Crystal; Functional; Remark; Thermochemical threshold at 0 K [eV]
AlH₂⁺ + Br + 2e⁻ channel in electron ionization of gaseous AlH₂Br; B2GP-PLYP-D3(BJ)//ωB97X-D3(BJ); not checked against measurements; 11.45